Simulation summary

Rb$_{2}$Si$_{2}$Se$_{5}$ in C2/c; HSE06 (remark: doubtful: it includes the strain energy of another functional's geometry); enthalpy of formation: -0.94 eV/atom